First-principles data

Compound, Space group, Case, Method, Remark, Result
Nb₃Te₄, P6₃/m, "substitutional Sc impurity at the Nb site (Sc(Nb)), 8.33% Sc", HSE06, -, density of electronic states g(E) within roughly 0.4 eV on either side of the Fermi level 0.229 states/eV per atom
NiCO₅, P1, "isolated sheet, 1 layer", HSE06, "doubtful: the run may have ended in a false, metastable or unconverged electronic or spin state", maximum local spin moment 1.592 μB; hole effective mass mh* harmonically averaged over directions 1.885 m_0
(101̄0)-oriented CuPd₆AuSn₄ surface, P3̄m1, 3.9 Å film, HSE06, -, density of electronic states g(E) within roughly 0.2 eV on either side of the Fermi level 0.392 states/eV per atom
BaLaNO, Pmc21, "neutral Ba vacancy, 32-atom cell, from the pure elements", MACE-MPA-0 (machine-learned potential), doubtful: it relaxed to a cell whose proportions differ from the given one's by over 8%, formation energy E_f 2.86 eV